Simulation summary

ZrNbP in Pnma by r2SCAN -> magnetic moment 0.0 μB per atom
Bi2SeS2 in R-3m by HSE06 -> magnetic moment 0.0 μB per atom
Ba2Au3Si in Fmmm by r2SCAN+rVV10 -> magnetic moment 0.0 μB per atom
Cu3Al in Pmmn by r2SCAN -> magnetic moment 0.0 μB per atom
AgZn2GaTe4 in I-42m by HSE06+D3 -> magnetic moment 0.0 μB per atom
TlSn2Se3 in Immm by r2SCAN+rVV10 -> magnetic moment 0.0 μB per atom
AlS (aluminum monosulfide) in R3m by HSE06 -> magnetic moment 0.0 μB per atom
Co3Ni13 in Amm2 by r2SCAN -> magnetic moment 0.9 μB per atom
YAlGe in Cmcm by r2SCAN -> magnetic moment 0.0 μB per atom
SnTe (tin(II) telluride) in Pnma by r2SCAN+rVV10 -> magnetic moment 0.0 μB per atom
La2FeAlO6 in R-3 by r2SCAN+U -> magnetic moment 0.0 μB per atom
CrTiN2 in R-3m by r2SCAN+U -> magnetic moment 0.5 μB per atom
Li3UO4 in I4/mmm by r2SCAN+U -> magnetic moment 0.0 μB per atom
NiPt3O6 in Cmmm by r2SCAN+U -> magnetic moment 0.0 μB per atom
antiperovskite lithium oxychloride by HSE06 -> magnetic moment 0.0 μB per atom
BaPdIn6 in P4/mmm by r2SCAN -> magnetic moment 0.0 μB per atom
Ag2SnTeS2 in Imm2 by r2SCAN -> magnetic moment 0.0 μB per atom
CaMn4Al8 in I4/mmm by r2SCAN -> magnetic moment 0.0 μB per atom
Na2Zr(OH)6 in R-3 by r2SCAN+rVV10 -> magnetic moment 0.0 μB per atom
CsSb2F7 in C2/c by r2SCAN+rVV10 -> magnetic moment 0.0 μB per atom
BaHg2Bi in Fm-3m by r2SCAN -> magnetic moment 0.0 μB per atom
ordered Ba0.25Ca0.75TiO3 in I4mm by r2SCANh -> magnetic moment 0.0 μB per atom
DyFe2Si2 in I4/mmm by r2SCAN (remark: 4f moments left out) -> magnetic moment 1.0 μB per atom
BaGe4O9 (barium tetragermanate) in P321 by r2SCAN -> magnetic moment 0.0 μB per atom
AgSbCl4 in C2/c by r2SCAN+rVV10 -> magnetic moment 0.0 μB per atom
monoclinic Li2SnO3 in C2/c by HSE06 -> magnetic moment 0.0 μB per atom
Hf2Hg in I4/mmm by r2SCAN -> magnetic moment 0.0 μB per atom
Ta3O8 in Pmma by r2SCAN (remark: the magnetic order is undecided) -> magnetic moment 0.1 μB per atom
Sr2ZnSi2O7 (strontium zinc silicate) in P-421m by r2SCAN0 -> magnetic moment 0.0 μB per atom
Mn2ZnGa in P4/mmm by r2SCAN -> magnetic moment 0.0 μB per atom
Y2GeI2 in R-3m by r2SCAN+D4 -> magnetic moment 0.0 μB per atom
Ho6ScSe8 in Fm-3m by r2SCAN (remark: 4f moments left out) -> magnetic moment 0.0 μB per atom